Computed values

1. ZnHfN2 [I-42d]: r2SCAN meta-GGA volume 13 Å³/atom
2. tetragonal ordered Mg<sub>0.4</sub>Cd<sub>0.4</sub>Zn<sub>0.2</sub>S [#119]: r2SCAN meta-GGA formation energy -1.2 eV/atom
3. In3Al2Sb5 [I-4m2]: rev-vdW-DF2 volume 33 Å³/atom
4. Mg2Sc2Au4B [I4/mmm]: r2SCAN meta-GGA density of states within about 0.2 eV of the Fermi level 0.520 states/eV per atom
5. cubic Ag<sub>2</sub>In [#227]: DFT (PBEsol) volume 19 Å³/atom
6. monoclinic ordered Cs<sub>0.5</sub>Rb<sub>0.5</sub>Al<sub>0.5</sub>Ga<sub>0.5</sub>S<sub>2</sub> [#5]: optB88-vdW volume 29 Å³/atom
7. tetragonal BeZnO<sub>2</sub> [#122]: r2SCAN meta-GGA lattice constant a 4.264 Å, lattice constant c 7.932 Å, density 4.901 g/cm³, mean distance to the nearest neighbour 1.739 Å, shortest distance from Be to its first shell of neighbours 1.661 Å, longest distance from Be to its first shell of neighbours 1.661 Å
8. monoclinic LiSO<sub>3</sub>F [#12]: rVV10 lowest optical phonon at the zone centre (negative if imaginary) 10.12 cm⁻¹
9. triclinic ordered CaGaAlSe<sub>1.5</sub>S<sub>2.5</sub> [#1]: HSE06 hybrid DFT formation energy -1.3 eV/atom
10. CsRbZn2P2 [P-3m1]: r2SCAN meta-GGA volume 27 Å³/atom
11. orthorhombic In<sub>2</sub>Ga<sub>3</sub>P<sub>3</sub>Te<sub>2</sub>Se [#25]: MACE-MPA-0 (machine-learned potential) volume 27 Å³/atom
12. trigonal Pb<sub>3</sub>Sn<sub>3</sub>S<sub>4</sub>Se<sub>2</sub> [#156]: DFT (PBEsol) bulk modulus 58 GPa
13. tetragonal InAl<sub>2</sub>BN<sub>4</sub> [#111], +3% biaxial strain in the (001) plane, other dimensions held: PBEsol+D3(BJ) energy relative to the unstrained cell 26.07 meV/atom, mean in-plane stress, positive in tension 12.77 GPa
14. tetragonal Cs<sub>2</sub>LiAuF<sub>6</sub> [#139], +2.25% shear strain between [110] and [001]: DFT (PBEsol) lowest optical phonon at the zone centre (negative if imaginary) 54.45 cm⁻¹, mean electronic relative permittivity 2.765, long-wavelength refractive index (mean over directions) 1.663
15. rhombohedral WSe<sub>2</sub> [#166]: rVV10 highest zone-centre vibration of the computed cell 250.4 cm⁻¹
16. orthorhombic AuGa<sub>2</sub> [#72]: HSE06 hybrid DFT density of states within about 0.2 eV of the Fermi level 0.272 states/eV per atom